{"compound": "cubic Sc2O3", "system": "Br_O", "method": "r²SCAN", "Br site-projected magnetic moment inside the PAW augmentation sphere, defect charge 0 [Bohr magnetons]": 0.00}